DFT results

formula; symmetry; system; theory; remark; result
Si (silicon); -; O_Si, in its lowest form at each charge; HSE06 hybrid DFT; a charge isn't stable at this strain; "change in defect formation energy at -1.5% volumetric strain under hydrostatic deformation, charge state +1, Fermi level at the VBM -48 meV; change in defect formation energy at -2% biaxial strain in the (001) plane, most favorable orientation, charge state +1, Fermi level at the VBM -254 meV; change in defect formation energy at +2% biaxial strain in the (001) plane, most favorable orientation, charge state +1, Fermi level at the VBM 84 meV; change in defect formation energy at -1% strain under uniaxial stress along [110] for charge state +1, most favorable orientation, Fermi level at the VBM -54 meV"
rutile GeO2; P42/mnm; As on Ge's site next to interstitial H, in its lowest form at each charge; HSE06 hybrid DFT; not checked against measurements; "ΔEf (q = 0) at a hydrostatic volume change ΔV/V0 = -1.5% 296 meV; ΔEf (q = 0) at a hydrostatic volume change ΔV/V0 = +1.5% -289 meV; ΔE_form (-2% biaxial strain, (001) plane, q = 0) 478 meV; ΔE_form (+2% biaxial strain, (001) plane, q = 0) -410 meV; formation enthalpy change of the defect in charge state 0 with uniaxial loading along [100] to -1% strain, preferred orientation 26 meV; formation enthalpy change of the defect in charge state 0 with uniaxial loading along [100] to +1% strain, preferred orientation -95 meV"
ZrSiO4; I41/amd; interstitial H, in its lowest form at each charge; HSE06 hybrid DFT; not checked against measurements; "change in defect formation energy at -1.5% volumetric strain under hydrostatic deformation, charge state -1, Fermi level at the VBM 58 meV; change in defect formation energy at +1.5% volumetric strain under hydrostatic deformation, charge state -1, Fermi level at the VBM -61 meV; strain-induced shift in formation energy under -2% in-plane biaxial strain on (001), q = -1, EF = E_VBM -44 meV; strain-induced shift in formation energy under +2% in-plane biaxial strain on (001), q = -1, EF = E_VBM 29 meV; change in defect formation energy at -1% strain under uniaxial stress along [100] for charge state -1, most favorable orientation, Fermi level at the VBM -32 meV; change in defect formation energy at +1% strain under uniaxial stress along [100] for charge state -1, most favorable orientation, Fermi level at the VBM -12 meV"
GaN (gallium(III) nitride); -; F_i–Mg_Ga pair, in its lowest form at each charge; HSE06 hybrid DFT; not checked against measurements; "change in defect formation energy at -1.5% volumetric strain under hydrostatic deformation, charge state -1, Fermi level at the VBM 233 meV; change in defect formation energy at +1.5% volumetric strain under hydrostatic deformation, charge state -1, Fermi level at the VBM -229 meV; strain-induced shift in formation energy under -2% in-plane biaxial strain on (001), q = -1, EF = E_VBM 331 meV; strain-induced shift in formation energy under +2% in-plane biaxial strain on (001), q = -1, EF = E_VBM -493 meV; change in defect formation energy at -1% strain under uniaxial stress along [100] for charge state -1, most favorable orientation, Fermi level at the VBM 13 meV; change in defect formation energy at +1% strain under uniaxial stress along [100] for charge state -1, most favorable orientation, Fermi level at the VBM -110 meV"
rhombohedral perovskite LAO; -; Vac_O, in its lowest form at each charge; HSE06 hybrid DFT; "rough, as the host's stress is far from linear; not checked against measurements"; "change in defect formation energy at -1.5% volumetric strain under hydrostatic deformation, charge state +2, Fermi level at the VBM 2 meV; change in defect formation energy at +1.5% volumetric strain under hydrostatic deformation, charge state +2, Fermi level at the VBM -8 meV; strain-induced shift in formation energy under +2% in-plane biaxial strain on (001), q = +2, EF = E_VBM 149 meV; change in defect formation energy at -1% strain under uniaxial stress along [100] for charge state +2, most favorable orientation, Fermi level at the VBM 150 meV; change in defect formation energy at +1% strain under uniaxial stress along [100] for charge state +2, most favorable orientation, Fermi level at the VBM 71 meV"
monoclinic InGaZnO4 (IGZO); No. 10; H_i–Zn_Ga pair, with its cations ordered, in its lowest form at each charge; HSE06 hybrid DFT; "the supercell may bias an open shell's anisotropy; not checked against measurements"; "change in defect formation energy at -1.5% volumetric strain under hydrostatic deformation, charge state +1, Fermi level at the VBM 159 meV; change in defect formation energy at +1.5% volumetric strain under hydrostatic deformation, charge state +1, Fermi level at the VBM -161 meV; strain-induced shift in formation energy under -2% in-plane biaxial strain on (001), q = +1, EF = E_VBM -30 meV; strain-induced shift in formation energy under +2% in-plane biaxial strain on (001), q = +1, EF = E_VBM 80 meV; change in defect formation energy at -1% strain under uniaxial stress along [100], charge state +1, Fermi level at the VBM -7 meV; change in defect formation energy at +1% strain under uniaxial stress along [100], charge state +1, Fermi level at the VBM 6 meV"
hexagonal La2O3; P-3m1; Al on La's site next to F on O's site, in its lowest form at each charge; HSE06 hybrid DFT; "the supercell may bias an open shell's anisotropy; unreliable, as a carrier is only weakly bound; not checked against measurements"; "ΔEf (q = 0) at a hydrostatic volume change ΔV/V0 = -1.5% -20 meV; ΔEf (q = 0) at a hydrostatic volume change ΔV/V0 = +1.5% -6 meV; ΔE_form (-2% biaxial strain, (001) plane, q = 0) -367 meV; ΔE_form (+2% biaxial strain, (001) plane, q = 0) 221 meV; formation enthalpy change of the defect in charge state 0 with uniaxial loading along [100] to -1% strain, preferred orientation -52 meV; formation enthalpy change of the defect in charge state 0 with uniaxial loading along [100] to +1% strain, preferred orientation -6 meV"
CsCl-type nickel monoaluminide; -; Nb_Al; DFT (PBEsol); not checked against measurements; "ΔEf at a hydrostatic volume change ΔV/V0 = -1.5% 109 meV; ΔEf at a hydrostatic volume change ΔV/V0 = +1.5% -103 meV; formation energy shift under -2% in-plane biaxial strain on (001) 109 meV; formation energy shift under +2% in-plane biaxial strain on (001) -82 meV; formation energy change ΔE_form (uniaxial stress ∥ [100], -1% strain) 16 meV; formation energy change ΔE_form (uniaxial stress ∥ [100], +1% strain) -14 meV"
α-quartz SiO2; P3221; interstitial Si, in its lowest form at each charge; HSE06 hybrid DFT; "a doubtful state; the supercell may bias an open shell's anisotropy; depends on the cell's size; not checked against measurements"; "change in defect formation energy at -1.5% volumetric strain under hydrostatic deformation, charge state +1, Fermi level at the VBM 106 meV; change in defect formation energy at +1.5% volumetric strain under hydrostatic deformation, charge state +1, Fermi level at the VBM -82 meV; strain-induced shift in formation energy under -2% in-plane biaxial strain on (001), q = +1, EF = E_VBM 296 meV; strain-induced shift in formation energy under +2% in-plane biaxial strain on (001), q = +1, EF = E_VBM -166 meV; change in defect formation energy at -1% strain under uniaxial stress along [100] for charge state +1, most favorable orientation, Fermi level at the VBM 8 meV; change in defect formation energy at +1% strain under uniaxial stress along [100] for charge state +1, most favorable orientation, Fermi level at the VBM -73 meV"
cubic Ta (tantalum metal); No. 229; Nb_Ta; DFT (PBEsol); this method missed its lab check; "ΔEf at a hydrostatic volume change ΔV/V0 = -1.5% -3 meV; ΔEf at a hydrostatic volume change ΔV/V0 = +1.5% 2 meV; formation energy shift under -2% in-plane biaxial strain on (110) -10 meV; formation energy shift under +2% in-plane biaxial strain on (110) -2 meV; formation energy change ΔE_form (uniaxial stress ∥ [100], -1% strain) 0 meV; formation energy change ΔE_form (uniaxial stress ∥ [100], +1% strain) 1 meV"
alpha-molybdenum disilicide; -; Mo_Si; DFT (PBEsol); not checked against measurements; "ΔEf at a hydrostatic volume change ΔV/V0 = -1.5% 134 meV; ΔEf at a hydrostatic volume change ΔV/V0 = +1.5% -129 meV; formation energy shift under -2% in-plane biaxial strain on (001) 178 meV; formation energy shift under +2% in-plane biaxial strain on (001) -263 meV; formation energy change ΔE_form (uniaxial stress ∥ [100], -1% strain) 20 meV; formation energy change ΔE_form (uniaxial stress ∥ [100], +1% strain) -67 meV"
beta-Si3N4; P63/m; Zn on Si's site, in its lowest form at each charge; HSE06 hybrid DFT; "the supercell may bias an open shell's anisotropy; not checked against measurements"; "change in defect formation energy at -1.5% volumetric strain under hydrostatic deformation, charge state -1, Fermi level at the VBM 217 meV; change in defect formation energy at +1.5% volumetric strain under hydrostatic deformation, charge state -1, Fermi level at the VBM -218 meV; strain-induced shift in formation energy under -2% in-plane biaxial strain on (001), q = -1, EF = E_VBM 455 meV; strain-induced shift in formation energy under +2% in-plane biaxial strain on (001), q = -1, EF = E_VBM -524 meV; change in defect formation energy at -1% strain under uniaxial stress along [100] for charge state -1, most favorable orientation, Fermi level at the VBM 12 meV; change in defect formation energy at +1% strain under uniaxial stress along [100] for charge state -1, most favorable orientation, Fermi level at the VBM -107 meV"
cuprite copper(I) oxide; -; H_i–H_i pair, in its lowest form at each charge; HSE06 hybrid DFT; not checked against measurements; "ΔEf (q = 0) at a hydrostatic volume change ΔV/V0 = -1.5% 152 meV; ΔEf (q = 0) at a hydrostatic volume change ΔV/V0 = +1.5% -184 meV; ΔEf at -2% biaxial strain in the (001) plane, lowest-energy defect orientation, q = 0 -48 meV; ΔEf at +2% biaxial strain in the (001) plane, lowest-energy defect orientation, q = 0 -133 meV; formation enthalpy change of the defect in charge state 0 with uniaxial loading along [110] to -1% strain, preferred orientation -24 meV; formation enthalpy change of the defect in charge state 0 with uniaxial loading along [110] to +1% strain, preferred orientation -53 meV"
Ge (germanium); -; Mn_i, in its lowest form at each charge; HSE06 hybrid DFT; -; "change in defect formation energy at -1.5% volumetric strain under hydrostatic deformation, charge state +2, Fermi level at the VBM 115 meV; change in defect formation energy at +1.5% volumetric strain under hydrostatic deformation, charge state +2, Fermi level at the VBM -110 meV; change in defect formation energy at -2% biaxial strain in the (001) plane, most favorable orientation, charge state +2, Fermi level at the VBM 398 meV; change in defect formation energy at +2% biaxial strain in the (001) plane, most favorable orientation, charge state +2, Fermi level at the VBM 163 meV; change in defect formation energy at -1% strain under uniaxial stress along [110] for charge state +2, most favorable orientation, Fermi level at the VBM 184 meV; change in defect formation energy at +1% strain under uniaxial stress along [110] for charge state +2, most favorable orientation, Fermi level at the VBM 39 meV"
FeSi-type cobalt monosilicide; -; Ge_Co; DFT (PBEsol); not checked against measurements; "ΔEf at a hydrostatic volume change ΔV/V0 = -1.5% 193 meV; ΔEf at a hydrostatic volume change ΔV/V0 = +1.5% -188 meV; formation energy shift under -2% in-plane biaxial strain on (001) 298 meV; formation energy shift under +2% in-plane biaxial strain on (001) -313 meV; formation energy change ΔE_form (uniaxial stress ∥ [100], -1% strain) 54 meV; formation energy change ΔE_form (uniaxial stress ∥ [100], +1% strain) -57 meV"
AlN (aluminum nitride); -; Vac_N–B_Al pair, in its lowest form at each charge; HSE06 hybrid DFT; not checked against measurements; "change in defect formation energy at -1.5% volumetric strain under hydrostatic deformation, charge state -1, Fermi level at the VBM -68 meV; change in defect formation energy at +1.5% volumetric strain under hydrostatic deformation, charge state -1, Fermi level at the VBM 50 meV; strain-induced shift in formation energy under -2% in-plane biaxial strain on (001), q = -1, EF = E_VBM 68 meV; strain-induced shift in formation energy under +2% in-plane biaxial strain on (001), q = -1, EF = E_VBM -249 meV; change in defect formation energy at -1% strain under uniaxial stress along [100] for charge state -1, most favorable orientation, Fermi level at the VBM 11 meV; change in defect formation energy at +1% strain under uniaxial stress along [100] for charge state -1, most favorable orientation, Fermi level at the VBM -66 meV"